Computed values

Within r²SCAN+rVV10, (2×1)-reconstructed Si(100) with one H on every dimer atom after H→I exchange of 1.7 per nm² (lateral cell area of 1.18 nm²) (remark: from a provisional projection) is found to have a mean I-Si ICOHP (added I bonded to 1 Si) of -5.31 eV and a mean I-Si bond order ICOBI (added I bonded to 1 Si) of 0.93.
I/NiSi(010) (coverage 7.1 atoms nm⁻², clean starting surface, Pnma cell with b shortest) (lateral cell area of 1.13 nm²) was studied in r²SCAN+rVV10 (remark: a rebuilt layer, which a real surface needn't reach; from a provisional projection; the starting surface has a lower form), where its mean I-Si ICOHP (added I bonded to 1 Si) equals -5.45 eV and its mean I-Si bond order ICOBI (added I bonded to 1 Si) equals 0.92.